First-principles data

Formula	Symmetry	Case	Method	Theoretical minimum direct band gap [eV]
RbPtO6Cl	P312	-	r2SCAN0+SOC	4.383
CaCd2Sb2	P-3m1	-	DFT-HSE06	0.824
Mg2PbSiSb4	I-4	+0.8% biaxial strain in the (001) plane	LAK	0.654
NaLiBe2Sb2	P-3m1	-	DFT-HSE06	2.148
CsMgAgO2	Cmme	-	DFT-HSE06	2.543
K3SbSe3	R3m	on the lattice of K3SbTe3	HISS	3.347
HfTeH2	I4mm	-	WC	2.206
KGeAs	P63mc	-	HSEsol	0.822